| formula | symmetry | case | theory | remark | result | measured |
|---|---|---|---|---|---|---|
| AlMn | P4/mmm, tetragonal | (001) in-plane biaxial strain of -1.2% | r²SCAN | not the ground state | average DOS within approximately ±0.4 eV of the Fermi level 1.145 states/eV per atom; largest local spin magnetic moment μ_spin 2.566 Bohr magnetons | unstrained AlMn (τ, P4/mmm): ordered moment 1.94 μB (for Mn) |
| WMo2O8 | P-3m1, trigonal | - | r2SCAN-L | - | average DOS within approximately ±0.4 eV of the Fermi level 0.287 states/eV per atom | - |
| C10Br22 | P-1, triclinic | (100) in-plane biaxial strain of -0.8% | HSE06+D3(BJ) | - | average DOS within approximately ±0.4 eV of the Fermi level 0.156 states/eV per atom; E(ε) − E(0) 0.240 meV per atom; half-trace of the in-plane stress tensor (compression negative) -0.163 GPa | - |
| CoPdAu2In | P3m1, trigonal | ε_[0001] = -2%, uniaxial | HSE | - | average DOS within approximately ±0.4 eV of the Fermi level 0.356 states/eV per atom; largest local spin magnetic moment μ_spin 2.151 Bohr magnetons; E(ε) − E(0) 3.913 meV per atom; uniaxial normal stress (compression negative) -3.500 GPa | - |
| InZrN2 | R-3m, rhombohedral | - | MS-B86bl | - | average DOS within approximately ±0.4 eV of the Fermi level 0.354 states/eV per atom | - |
| Pd4CoIr7 | C2, monoclinic | - | rev-vdW-DF2 | - | average DOS within approximately ±0.4 eV of the Fermi level 1.202 states/eV per atom; spin polarization around the Fermi energy -0.90 %; largest local spin magnetic moment μ_spin 1.687 Bohr magnetons | - |
| HfFe4Al8 | I4/mmm, tetragonal | - | DFT-LDA | - | average DOS within approximately ±0.4 eV of the Fermi level 0.574 states/eV per atom; spin polarization around the Fermi energy -10.09 %; largest local spin magnetic moment μ_spin 1.122 Bohr magnetons; MAE per atom (> 0 for easy axis) -0.122 meV per atom; Ku -1.478 MJ/m³; atomic orbital magnetic moment (most magnetic element) 0.030 Bohr magnetons | - |
| Ni4V2Ge5 | Ibam, orthorhombic | uniaxial strain ∥ [100]: +2%, transverse dimensions constant | HSE | - | average DOS within approximately ±0.4 eV of the Fermi level 0.428 states/eV per atom | - |
| ZrW2MoSe3S5 | Pm | +0.5% uniaxial strain along [100] | HSE06+D3(BJ) | doubtful: the average over energy may be far from the value at the Fermi level itself, and can even change the other way | average DOS within approximately ±0.4 eV of the Fermi level 0.155 states/eV per atom | - |
| Ru3Ir | P3m1 | - | r²SCAN | - | average DOS within approximately ±0.4 eV of the Fermi level 0.796 states/eV per atom | - |
| ordered CdSe0.625S0.125Te0.25 | F222, orthorhombic | - | DFT-LDA | - | average DOS within approximately ±0.4 eV of the Fermi level 0.349 states/eV per atom | - |
| ZrNb2Si2C5 | P3m1 | P3m1 order with 20% unlike pairs | r²SCAN | - | average DOS within approximately ±0.4 eV of the Fermi level 0.272 states/eV per atom | - |
| ZrSi6CGe6 | R3m, rhombohedral | - | r²SCAN | - | average DOS within approximately ±0.4 eV of the Fermi level 0.292 states/eV per atom | - |
| MnCdZn2 | I4/mmm, tetragonal | - | MS-B86bl | - | average DOS within approximately ±0.4 eV of the Fermi level 0.404 states/eV per atom; largest local spin magnetic moment μ_spin 3.731 Bohr magnetons | - |
| WCrNi6 | Pmm2 | +1% uniaxial strain along [010] | GGA-PBEsol | - | average DOS within approximately ±0.4 eV of the Fermi level 0.956 states/eV per atom; largest local spin magnetic moment μ_spin 1.428 Bohr magnetons; E(ε) − E(0) 1.156 meV per atom; uniaxial normal stress (compression negative) 3.157 GPa | - |
| Pd2Au8InSn | P-1, triclinic | (001) in-plane biaxial strain of -2.25% | vdW-DF2 | - | average DOS within approximately ±0.4 eV of the Fermi level 0.324 states/eV per atom | - |